Calculated properties

Y$_{3}$LuB$_{4}$ (space group Cm), +1.6% (001) biaxial strain by DFT-LDA -> electronic DOS in a window of about ±0.2 eV centered on the Fermi energy 0.669 states/eV per atom